Simulation summary

crystal & symmetry & functional & remark & result & measured \\
\hline
LaCuO₃ (011̄2) covered by Sn (100) & - & r²SCAN+rVV10 & - & ideal work of separation (W_sep) 3.11 J m-2; shortest distance across the interface 2.03 Å; contact potential difference V_CPD -2.36 eV & - \\
tetragonal BaTiO₃ (100) covered by InAs (100) & - & r²SCAN+rVV10 & - & ideal work of separation (W_sep) 0.736 J m-2; shortest distance across the interface 2.24 Å; potential step due to the interface dipole 0.463 eV & - \\
KAgO (110) covered by Au (111), fit 2 & - & r²SCAN+rVV10 & this method failed a lab check: work of separation & ideal work of separation (W_sep) 0.690 J m-2 & - \\
ZnSe (110)/MoSe₂ (0001) & - & r²SCAN+rVV10 with HSE06 band edges & - & ΔEv (film relative to the substrate) -0.749 eV; ΔEc (film relative to the substrate) 0.191 eV & - \\
P4/mmm NbIr(100) on I4/mmm Bi2O2Te(103), fit 2 & - & r²SCAN+rVV10 & - & shortest distance across the interface 2.00 Å; potential step due to the interface dipole -0.238 eV & - \\
P-43n Ag3PO4(110) on Fd-3m CoCr2O4(110) & - & r²SCAN+rVV10 with HSE06 band edges & - & ΔEv (film relative to the substrate) 0.952 eV; ΔEc (film relative to the substrate) -1.13 eV & - \\
2D heterostructure PtSTe/Mo₀.₂₅W₀.₇₅Se₂ & - & HSE06 with r²SCAN's spin-orbit shift & - & calculated bandgap of the bottom layer 1.74 eV; calculated bandgap of the top layer 1.23 eV & - \\
Pd₂B (010)/Ba₅Sb₄ (201), fit 3 & - & r²SCAN+rVV10 with HSE06 band edges & this method failed a lab check: a barrier's change between two metals on one substrate & n-type Schottky barrier height 0.391 eV; p-type Schottky barrier height 0.323 eV & - \\
F-43m ZnSe(110) on Pa-3 MgTe2(110) & - & r²SCAN+rVV10 with HSE06 band edges & - & ΔEv (film relative to the substrate) -0.409 eV; ΔEc (film relative to the substrate) 0.190 eV & - \\
GaPO₄ (0001) covered by PrB₆ (111) & - & r²SCAN+rVV10 & this method failed a lab check: work of separation & ideal work of separation (W_sep) 1.50 J m-2 & - \\
Fm-3m Cs2GeF6(110) on P21/c As2Se3(010) & - & r²SCAN+rVV10 & - & ideal work of separation (W_sep) 0.203 J m-2; shortest distance across the interface 2.99 Å; potential step due to the interface dipole -0.0679 eV & - \\
TaO₂ (100)/ZnSnF₆ (011̄2) & - & r²SCAN+rVV10 with HSE06 band edges & this method failed a lab check: a barrier's change between two metals on one substrate & n-type Schottky barrier height 0.334 eV; p-type Schottky barrier height 5.99 eV & - \\
AgScSe₂ (0001) covered by Ag₂SO₄ (111) & - & r²SCAN+rVV10 & - & ideal work of separation (W_sep) 1.07 J m-2; shortest distance across the interface 2.21 Å; potential step due to the interface dipole 1.07 eV & - \\
F-43m ScAuSn(110) on F-43m GaAs(110) & - & r²SCAN+rVV10 & - & ideal work of separation (W_sep) 1.40 J m-2; shortest distance across the interface 2.58 Å; potential step due to the interface dipole -0.207 eV & - \\
Au (001) on a B-type pentoxide-structured Nb₂O₅ (111) substrate & - & r²SCAN+rVV10 & - & interfacial spacing d 2.06 Å & - \\
ThOSe (001) covered by PbZrO₃ (001) & - & r²SCAN+rVV10 & - & ideal work of separation (W_sep) 0.852 J m-2; shortest distance across the interface 2.66 Å; potential step due to the interface dipole -1.23 eV & - \\
orthorhombic Ni₃Y₂Si₅ & Ibam & r²SCAN+rVV10 & - & r2SCAN+rVV10 work of adhesion to MgO(001) 0.69 J m-2 & - \\
Mg₃P₂ (110) covered by Ag (100) & - & r²SCAN+rVV10 & this method failed a lab check: work of separation & ideal work of separation (W_sep) 1.21 J m-2 & - \\
CdSTe (25% Te)/InGaAs (68.75% In) heterojunction, pseudomorphic on Cd₀.₂₅Mg₀.₇₅Se(110) & - & HSE06+SOC & - & ΔEv (first layer relative to the second layer) -0.716 eV; calculated bandgap of the first layer 1.42 eV; calculated bandgap of the second layer 0.399 eV & - \\
Nb₂Se₃ (101̄)/Xe (110) & - & r²SCAN+rVV10 with HSE06 band edges & this method failed a lab check: a barrier's change between two metals on one substrate & n-type Schottky barrier height 3.72 eV; p-type Schottky barrier height 3.25 eV & - \\
BiITe on PtSeS & - & r²SCAN+rVV10 & - & adhesion energy 13.4 meV Å⁻²; vdW gap width 3.45 Å; interface dipole barrier -0.195 eV & - \\
Fm-3m Al(111) on P21/c MoO2(10-1), fit 2 & - & r²SCAN+rVV10 & - & ideal work of separation (W_sep) 2.80 J m-2; shortest distance across the interface 1.84 Å; contact potential difference V_CPD -0.700 eV & - \\
Pb₂OClF (010) covered by LaTe (100) & - & r²SCAN+rVV10 & this method failed a lab check: work of separation & ideal work of separation (W_sep) 0.504 J m-2 & - \\
cubic TaN (100) covered by Na (100) & - & r²SCAN+rVV10 & - & ideal work of separation (W_sep) 0.667 J m-2; shortest distance across the interface 2.42 Å; contact potential difference V_CPD -0.446 eV & - \\
TlBiS₂ (101̄1)/Si (100), fit 3 & - & r²SCAN+rVV10 with HSE06 band edges & - & ΔEv (film relative to the substrate) -0.0702 eV; ΔEc (film relative to the substrate) -0.789 eV & - \\
triclinic LiGeS₂ & P1̄ & r2SCAN & - & K0 22 GPa & - \\
BaMg₂Bi₂ (0001) covered by NaH (100), fit 2 & - & r²SCAN+rVV10 & - & ideal work of separation (W_sep) 0.501 J m-2; shortest distance across the interface 1.98 Å; potential step due to the interface dipole -1.41 eV & - \\
1L-Sb₂Te₃ in contact with Sb (0001) & - & r²SCAN+rVV10 with HSE06 band edges & this method failed a lab check: a barrier's change between two contacts, against spectra & n-type Schottky barrier height -0.240 eV; p-type Schottky barrier height 0.974 eV & - \\
Fd-3m Si(100) on I41/a CaWO4(001) & - & r²SCAN+rVV10 with HSE06 band edges & - & ΔEv (film relative to the substrate) 5.01 eV; ΔEc (film relative to the substrate) 0.545 eV & - \\
hexagonal CdSe (112̄0) covered by NbGa₃ (101) & - & r²SCAN+rVV10 & - & shortest distance across the interface 2.46 Å; potential step due to the interface dipole 0.109 eV & - \\
P63/mcm Ti5Si3(10-10) on R-3m RbHoS2(10-14) & - & r²SCAN+rVV10 & - & shortest distance across the interface 2.42 Å; potential step due to the interface dipole 1.73 eV & - \\
Al (111)/SiO₂ (110) (I4̄2d) & - & r²SCAN+rVV10 with HSE06 band edges & this method failed a lab check: a barrier's change between two metals on one substrate & n-type Schottky barrier height 3.38 eV; p-type Schottky barrier height 4.45 eV & Al on SiO2 (amorphous): Schottky barrier for electrons 3.2 eV (film, zero-field threshold, internal photoemission) \\